First-principles data

Task: estimate the LDA result for Sr substituting for Rb (6-fold site) in Rb3RhH6 (Fm-3m) (1 in 12) (remark: doubtful).
Answer: total spin magnetic moment of the cell 0.000 Bohr magnetons and largest atomic spin magnetic moment 0.000 Bohr magnetons

Task: estimate the TM result for a neutral vacancy on the aluminum sublattice (V$_{Al}$) in InGa$_{2}$AlO$_{6}$ (R$\bar{3}$, #148) (supercell of 40 atoms).
Answer: total spin magnetic moment of the cell 3 Bohr magnetons and largest atomic spin magnetic moment 0.268 Bohr magnetons

Task: estimate the LDA result for an arsenic-on-selenium substitution (As$_{Se}$) in AlSeI (C2/m, #12) (substituted fraction x = 1/12) (remark: doubtful).
Answer: total spin magnetic moment of the cell 0.000 Bohr magnetons and largest atomic spin magnetic moment 0.000 Bohr magnetons

Task: estimate the HSE06 result for a carbon-on-oxygen substitution (C$_{O}$) (3-fold site) in GdNbO$_{4}$ (C2/c, #15) (substituted fraction x = 1/16).
Answer: total spin magnetic moment of the cell 30 Bohr magnetons and largest atomic spin magnetic moment 6.877 Bohr magnetons

Q: What does SOGGA give for Te substituting for V in Ba3V2O8 (R-3m) (12.5% Te)?
A: The total spin magnetic moment of the cell is 1 Bohr magnetons and the largest atomic spin magnetic moment is 0.185 Bohr magnetons.

Task: estimate the r²SCAN+rVV10 result for a lutetium-on-hafnium substitution (Lu$_{Hf}$) in MnHfF$_{6}$ (R$\bar{3}$, #148) (substituted fraction x = 1/4) (remark: doubtful: it relaxed to a cell whose proportions differ from the given one's by over 8%).
Answer: total spin magnetic moment of the cell 19 Bohr magnetons and largest atomic spin magnetic moment 4.428 Bohr magnetons

Q: What does B1WC give for a neutral native barium interstitial (Ba$_{i}$) in BaFeO$_{6}$I (P312, #149) (supercell of 27 atoms) (remark: not the ground state)?
A: The total spin magnetic moment of the cell is 13 Bohr magnetons and the largest atomic spin magnetic moment is 4.090 Bohr magnetons.

Q: What does r²SCAN+rVV10 give for a neutral chromium-on-lithium antisite (Cr$_{Li}$) in a sheet of LiCrBr$_{4}$ (supercell of 36 atoms)?
A: The total spin magnetic moment of the cell is 23 Bohr magnetons and the largest atomic spin magnetic moment is 3.685 Bohr magnetons.

Task: estimate the LAK result for Ru substituting for Ni in O1-NiO2 (P-3m1) (1 in 9).
Answer: total spin magnetic moment of the cell 2 Bohr magnetons and largest atomic spin magnetic moment 1.700 Bohr magnetons

Task: estimate the rVV10 result for a magnesium-on-copper substitution (Mg$_{Cu}$) in orthorhombic CuGeO$_{3}$ (Pmma, #51) (12.5% Mg doping) (remark: not the ground state).
Answer: total spin magnetic moment of the cell 7 Bohr magnetons and largest atomic spin magnetic moment 0.649 Bohr magnetons

Q: What does HSE06 give for a neutral vacancy on the sodium sublattice (v$_{Na}$) (next to 2 F and 5 O) in Na$_{2}$SVO$_{4}$F$_{3}$ (P$\bar{1}$, #2) (supercell of 44 atoms)?
A: The total spin magnetic moment of the cell is 7 Bohr magnetons.

Task: estimate the WC result for a bismuth-on-germanium substitution (Bi$_{Ge}$) in Zn$_{2}$GeSiN$_{4}$ (I$\bar{4}$, #82) (substituted fraction x = 1/4) (remark: doubtful: the moment doesn't fit the electron count, so bands are partly filled on this k-mesh).
Answer: total spin magnetic moment of the cell 0.779 Bohr magnetons and largest atomic spin magnetic moment 0.116 Bohr magnetons

Q: What does HSE12 give for a manganese-on-scandium substitution (Mn$_{Sc}$) (3-fold site) in Sc$_{2}$Ge$_{3}$S$_{3}$Te$_{3}$ (R3m, #160) (substituted fraction x = 1/6)?
A: The total spin magnetic moment of the cell is 4.445 Bohr magnetons and the largest atomic spin magnetic moment is 4.515 Bohr magnetons.

Q: What does GAM give for a neutral vacancy on the rubidium sublattice (V$_{Rb}$) (site 2 of 3) in Rb$_{3}$BiF$_{6}$ (R3, #146) (supercell of 30 atoms)?
A: The total spin magnetic moment of the cell is 1 Bohr magnetons and the largest atomic spin magnetic moment is 0.251 Bohr magnetons.

Q: What does PBEsol give for an aluminum-on-tellurium substitution (Al$_{Te}$) (site 3 of 5) in In$_{7}$Te$_{10}$ (R32, #155) (substituted fraction x = 1/20)?
A: The total spin magnetic moment of the cell is 1 Bohr magnetons and the largest atomic spin magnetic moment is 0.264 Bohr magnetons.

Task: estimate the DSH result for Sb substituting for Be in zinc-blende BeS (F-43m) (1 in 16) (remark: doubtful).
Answer: total spin magnetic moment of the cell 0.250 Bohr magnetons and largest atomic spin magnetic moment 0.106 Bohr magnetons

Q: What does rSCAN give for a neutral native rubidium interstitial (Rb$_{i}$) in RbMg$_{4}$Sb$_{3}$ (R$\bar{3}$m, #166) (supercell of 32 atoms) (remark: doubtful: the moment doesn't fit the electron count, so bands are partly filled on this k-mesh)?
A: The total spin magnetic moment of the cell is 0.555 Bohr magnetons and the largest atomic spin magnetic moment is 0.018 Bohr magnetons.

Q: What does PBEsol give for a manganese-on-nickel substitution (Mn$_{Ni}$) in PdCo$_{2}$NiGe$_{2}$ (P3m1, #156) (substituted fraction x = 1/6) (remark: doubtful)?
A: The total spin magnetic moment of the cell is 6.084 Bohr magnetons.

Q: What does r2SCAN give for a neutral vacancy on the cadmium sublattice (V$_{Cd}$) (site 1 of 5) in Cd$_{5}$ZnS$_{3}$Se$_{3}$ (P3m1, #156) (supercell of 36 atoms) (remark: doubtful: the moment doesn't fit the electron count, so bands are partly filled on this k-mesh)?
A: The total spin magnetic moment of the cell is 1.111 Bohr magnetons and the largest atomic spin magnetic moment is 0.169 Bohr magnetons.

Q: What does SOGGA give for a nickel-on-silver substitution (Ni$_{Ag}$) in chalcopyrite AgAlTe$_{2}$ (substituted fraction x = 1/8)?
A: The total spin magnetic moment of the cell is 1.001 Bohr magnetons and the largest atomic spin magnetic moment is 0.600 Bohr magnetons.

Q: What does r2SCAN give for a neutral vacancy on the silicon sublattice (V$_{Si}$) in willemite-II Si$_{3}$N$_{4}$ (I$\bar{4}$3d, #220) (supercell of 28 atoms)?
A: The total spin magnetic moment of the cell is 4 Bohr magnetons.

Task: estimate the PBEsol result for Zr substituting for Sc (next to 6 Cl) in Sc7NiCl12 (R-3) (1 in 14).
Answer: total spin magnetic moment of the cell 2.995 Bohr magnetons and largest atomic spin magnetic moment 0.993 Bohr magnetons

Q: What does optPBE-vdW give for an iron-on-cobalt substitution (Fe$_{Co}$) in HCoOCl (P6$_{3}$mc, #186) (12.5% Fe doping)?
A: The total spin magnetic moment of the cell is 25 Bohr magnetons and the largest atomic spin magnetic moment is 3.688 Bohr magnetons.

Q: What does r2SCAN give for a neutral vacancy on the cesium sublattice (V$_{Cs}$) in beta-CsBiS$_{2}$ (supercell of 32 atoms)?
A: The total spin magnetic moment of the cell is 0.999 Bohr magnetons and the largest atomic spin magnetic moment is 0.139 Bohr magnetons.

Task: estimate the LDA result for a neutral vacancy on the nitrogen sublattice (V$_{N}$) (next to 1 Al, 2 Ga and 1 Y) in YGaAl$_{2}$N$_{4}$ (Pm, #6) (supercell of 32 atoms) (remark: doubtful: the moment doesn't fit the electron count, so bands are partly filled on this k-mesh).
Answer: total spin magnetic moment of the cell 0.773 Bohr magnetons and largest atomic spin magnetic moment 0.113 Bohr magnetons

Task: estimate the r2SCAN result for Rh substituting for Ir in Cs3IrO4 (I4/mmm) (1 in 4).
Answer: total spin magnetic moment of the cell 8 Bohr magnetons and largest atomic spin magnetic moment 0.934 Bohr magnetons

Q: What does r2SCAN give for a neutral vacancy on the nickel sublattice (V$_{Ni}$) (site 2 of 3) in Ni$_{5}$Si (Cmmm, #65) (supercell of 36 atoms) (remark: doubtful)?
A: The total spin magnetic moment of the cell is 10.33 Bohr magnetons.

Task: estimate the N12 result for a niobium-on-magnesium substitution (Nb$_{Mg}$) in post-perovskite MgSiO$_{3}$ (substituted fraction x = 1/12).
Answer: total spin magnetic moment of the cell 1 Bohr magnetons and largest atomic spin magnetic moment 0.703 Bohr magnetons

Q: What does MGGAC give for a hafnium-on-gallium substitution (Hf$_{Ga}$) in beta-GaS (substituted fraction x = 1/16)?
A: The total spin magnetic moment of the cell is 1.038 Bohr magnetons and the largest atomic spin magnetic moment is 0.312 Bohr magnetons.

Task: estimate the MS1 result for Ca substituting for Mo in 2H-MoTe2 (P63/mmc) (1 in 8) (remark: doubtful: the moment doesn't fit the electron count, so bands are partly filled on this k-mesh).
Answer: total spin magnetic moment of the cell 2.257 Bohr magnetons and largest atomic spin magnetic moment 0.454 Bohr magnetons

Task: estimate the optB86b-vdW result for W substituting for Al (15-fold site) in Fe3Al2Si3 (P-1) (1 in 8) (remark: doubtful: the moment doesn't fit the electron count, so bands are partly filled on this k-mesh).
Answer: total spin magnetic moment of the cell 1.297 Bohr magnetons and largest atomic spin magnetic moment 0.305 Bohr magnetons

Task: estimate the N12 result for a neutral vacancy on the rubidium sublattice (V$_{Rb}$) (next to 4 As, 2 Cs, 4 Cu and 5 Rb) in CsRb$_{3}$Cu$_{2}$As$_{2}$ (Pm, #6) (supercell of 32 atoms) (remark: doubtful: the moment doesn't fit the electron count, so bands are partly filled on this k-mesh).
Answer: total spin magnetic moment of the cell 0.893 Bohr magnetons and largest atomic spin magnetic moment 0.055 Bohr magnetons